Computed values

Cd3Co2FeRh3Sc3 in Imm2 by PBEsol+DMFT -> maximum long-time d-shell magnetic moment in the paramagnetic phase 2.308 Bohr magnetons, largest instantaneous d-shell magnetic moment 2.534 Bohr magnetons
MoTa5 in P4/mmm by PBEsol+DMFT -> maximum long-time d-shell magnetic moment in the paramagnetic phase 0.119 Bohr magnetons, largest instantaneous d-shell magnetic moment 1.721 Bohr magnetons, quasiparticle mass renormalization 1.020